* In<sub>2</sub>O<sub>3</sub> (amorphous), In atom (bonded to 6 O; 2.78 Å from the defect) at interstitial H (charge -1; as a hydroxyl; nearest metals In at 2.7 Å, In at 2.7 Å, In at 2.8 Å, In at 3.0 Å and In at 3.1 Å): LAK on r²SCAN geometries (remark: such values missed their lab check, which had only other elements; a learned potential made the glass; it may ionize in a larger cell; metals trap two of the electrons, and in HSE06 such forms are almost never as stable as charge +1) indium-115 quadrupolar coupling C_Q -222 MHz
* α-cristobalite SiO<sub>2</sub>(101) slab with a surface F density of 4.9 atoms/nm², Cl atom (bonded to Zr; one of 4 alike) of intact adsorbed ZrCl4, coverage 0.61 per nm²: r²SCAN ΔSCF on r²SCAN+rVV10 geometries (remark: not checked against measurements) Cl 2p3/2 BE shift (reference: Cl attached to Zr in ZrCl<sub>4</sub> vapor) -0.78 eV, initial-state part of BE(Cl 2p3/2) − BE(2p3/2 of Zr-bonded Cl in ZrCl<sub>4</sub> gas) -0.25 eV, screening contribution to the Cl 2p3/2 binding energy shift with respect to Cl bound to Zr in gaseous ZrCl<sub>4</sub> -0.53 eV
* hydrogenated amorphous silicon carbonitride (SiCN:H) with 21% H (modelled as Si46N32C26H28), one Ar atom, at one cell's bottleneck, in a ring of 6 Si, 3 C and 3 N atoms, centred 1.29 Å from the nearest atom of the undisturbed glass, closest contact Ar to H 1.98 Å: r²SCAN on r²SCAN+rVV10 geometries (remark: not checked against measurements; the glass is a bond-switching model) percolation barrier for permeation through the glass, measured from the free gas 5.07 eV, E<sub>a</sub> for diffusion (highest transition state on the easiest route through the glass vs. the most stable site) 4.98 eV
* gas-phase reaction F2 → 2 F: ωB97M(2)//PBE0-D3(BJ) (remark: not checked against measurements) ΔH<sub>rxn</sub> at 298 K 147.9 kJ/mol